PBEsol on HSE06 geometries run on 4H-SiC, pair made of O in an interstitial position and H in an interstitial position, 4H polytype, charge 0, spin 1/2, about C1 symmetry, nucleus: C with 4 Si at 1.83 to 1.87 Å, 1.83 Å from the atom with the most spin (remark: this charge is never the stable one) finished: ¹³C Fermi contact term a = 29.8 MHz, b(¹³C) (where A∥ = a + 2b) = 0.63 MHz, spin density integrated over the atom's Voronoi cell = 0.025 electrons